First-principles data

Co [P63/mmc], step along [0001] on the (10-10) surface, unreconstructed, terrace ending in a close pair of planes, one layer high, from the vicinal (3-1-20) surface with terraces 6.1 Å wide, lowest-energy edge termination in PBEsol, whose least coordinated atom is Co with 7 neighbours by RPBE on rescaled PBEsol geometries (remark: the same calculation in r2SCAN+rVV10 missed its lab check) => step formation energy per period 487 meV, step formation energy per length 119.7 meV/Å
titanium(III) nitride [Fm-3m], close-packed A-type ledge, whose riser is a square microfacet, on the (111) face (titanium termination), single-layer unreconstructed step on the (223) vicinal, terrace width 12.0 Å, second most stable termination in PBEsol at mid-range chemical potentials, lowest-CN site Ti (CN = 3), ΔN_N = +0.33 per period relative to the stoichiometric crystal and terraces by LDA on rescaled PBEsol geometries (remark: the same calculation in r2SCAN+rVV10 missed its lab check; the unreconstructed terrace may be unstable against steps) => step formation energy per period (chemical potentials midway between the pure elements' limits) -401 meV, step formation energy per length (chemical potentials midway between the pure elements' limits) -135.5 meV/Å, step formation energy per period (Ti-rich, at pure Ti's chemical potential) 325 meV, step formation energy per period (N-rich, at pure N's chemical potential) -1127 meV